First-principles data

Crystal; Symmetry; System; Method; Result
SrHfO3; P4/mmm; on the lattice of SrRuO3; DFT-PBE; "mean distance to the nearest neighbour 2.141 Å; mean distance from the Hf site to its 6 nearest neighbours 1.984 Å"
Sr2Pb2O3S; Fmm2; +1.6% biaxial strain in the (001) plane, other dimensions held; rev-vdW-DF2; "mean distance to the nearest neighbour 2.474 Å; shortest distance from S to its first shell of neighbours 2.849 Å; longest distance from S to its first shell of neighbours 2.901 Å"